{"compound": "In2AlN3", "system": "(100) film, about 10 Å thick (on the ordered crystal's own axes), with Sb for the outermost In", "method": "revTPSS", "ionisation energy [eV]": 5.07}
{"compound": "RuO2", "space_group": "Pa-3", "system": "(110) surface, 6.8 Å film", "method": "DFT (PBEsol)", "work function φ [eV]": 4.89, "lab value": "RuO2 (P42/mnm): work function = 4.95 eV (uniformly oxidised above 600 C)"}
{"compound": "strontium pyrotantalate", "space_group": "No. 227", "system": "neutral strontium vacancy (V_Sr), supercell of 44 atoms", "method": "SCAN", "net μ_spin per cell [μ_B]": 2, "highest spin moment of any atom [μ_B]": 0.383}
{"compound": "rhombohedral graphite (carbon)", "system": "neutral vacancy (V_C), supercell of 32 atoms", "method": "DFT-LDA", "remark": "doubtful", "computed largest spacing between adjacent energy levels near the Fermi level [eV]": 0.278, "lab value": "undoped C (diamond, Fd-3m): band gap = 5.5 eV (298 K)"}